Calculations on a free-standing (100) film of 6 cation layers cut from polar orthorhombic (Pca21) Hf0.5Zr0.5O2 (polar axis c, Hf and Zr in alternate planes, 2×1 cell, bare) with r2SCAN+rVV10 (remark: the same calculation in HSE06 missed its lab check; the k-mesh can miss a band edge) yield an IE from the bulk valence band edge (P⁺ face) of 7.78 eV and a bulk-referenced ionization potential of the negatively polarized surface of 8.51 eV.